Calculated properties

Task: estimate the r2SCAN+rVV10 result for polar orthorhombic (Pca21) HfO2 with Te on 6.25% of the cation sites (zero stress, one Hf30Te2O64 special quasirandom structure (SQS)).
Answer: effective coordination number around Te 4.6, mean bond length of tellurium atoms 2.067 Å, effective coordination number around Hf 6.8, mean bond length of hafnium atoms 2.134 Å, effective coordination number around O 3.4 and mean bond length of oxygen atoms 2.130 Å

Q: What does r2SCAN+rVV10 give for Te:HfO2 in the antipolar Pbca phase, 3.12 cation% Te (zero stress, one Hf31TeO64 special quasirandom structure (SQS))?
A: The effective coordination number around Te is 5.0, the mean bond length of tellurium atoms is 2.102 Å, the effective coordination number around Hf is 6.9, the mean bond length of hafnium atoms is 2.135 Å, the effective coordination number around O is 3.4 and the mean bond length of oxygen atoms is 2.133 Å.